DFT results

| formula | symmetry | system | theory | remark | result | experiment |
|---|---|---|---|---|---|---|
| TeI4 | I41/amd, No. 141 | uniaxial [001] strain of +2.25% | r2SCAN+D3(BJ) | - | average electron effective mass 1.14 m_0 | - |
| Zr4FeIr3 | I4/mmm | - | SevenNet-0 (machine-learned potential) | without LO-TO splitting | highest Γ-point phonon frequency 182 cm^-1 | - |
| γ′-Co4N | - | (001) in-plane biaxial strain of +0.75% | AM05 | - | magnetic moment 1.23 Bohr magnetons per atom | - |
| Al3GaS4F4 | P3m1, No. 156 | - | rVV10 | - | formation enthalpy -2.01 eV per atom | - |
| AlB2N2P | P3m1 | - | r2SCAN | - | average electron effective mass 0.40 m_0 | - |
| Ba2Cu4Sn3Bi | P-4m2, No. 115 | - | HSE06 | doubtful | density of states N(E) averaged over approximately EF ± 0.2 eV 0.449 states/eV per atom | - |
| Co3Al3Si | R-3m, No. 166 | - | HSE06 | - | density of states N(E) averaged over approximately EF ± 0.2 eV 0.240 states/eV per atom; spin polarisation of the electronic states near the Fermi level 20.50 %; arithmetic mean of the Voigt and Reuss shear moduli 98.59 GPa; isotropic Young's modulus in the Voigt–Reuss–Hill (VRH) scheme 248.1 GPa; elastic constant C11 319.9 GPa; elastic constant C12 114.8 GPa | - |
| ScGaTa2O8 | Cm, No. 8 | - | PBEsol | - | V/N 13.1 Å³/atom | - |
| CuZnAs | P63mc, No. 186 | - | LDA | doubtful: it includes the strain energy of another functional's geometry | formation enthalpy 0.09 eV per atom | - |
| AgBr3 | R-3m, No. 166 | - | optB88-vdW | - | V/N 31.4 Å³/atom | - |
| Pt2NiCoAl6 | P3m1, No. 156 | - | r2SCAN+rVV10 | - | density of states N(E) averaged over approximately EF ± 0.2 eV 0.335 states/eV per atom | - |
| Zr6CN5 | C2/m | - | vdW-DF2 | - | theoretical E_gap 0.00 eV | - |
| La2YSbAs | Pmc21, No. 26 | in the unit cell of La2YSbP | r2SCAN | - | density of states N(E) averaged over approximately EF ± 0.2 eV 0.906 states/eV per atom | - |
| Al2B4SbPAs4 | Cm, No. 8 | - | PBEsol | - | V/N 16.7 Å³/atom | - |
| BaAl2O4 | P6322, No. 182 | uniaxial [0001] strain of +1.2% | HSE06 | - | theoretical E_gap 5.64 eV | unstrained BaAl2O4 (P63): band gap 5.8 eV (approximate) |
| KCl2 | C2/m, No. 12 | - | vdW-DF-cx | - | arithmetic mean of the Voigt and Reuss shear moduli 5.66 GPa; isotropic Young's modulus in the Voigt–Reuss–Hill (VRH) scheme 14.80 GPa; polycrystalline Poisson's ratio ν (Hill average) 0.307; longitudinal sound speed in the polycrystalline material 3.261 km s⁻¹; transverse elastic wave velocity in the polycrystal 1.720 km s⁻¹ | - |